Calculated properties

rutile-like cobalt(II) dicyanamide, cobalt-site iron, 1 in 4; PBEsol; substitution energy: -0.5 eV
tistarite (titanium sesquioxide), oxygen-site carbon, 1 in 24; HSE06; substitution energy: 5.6 eV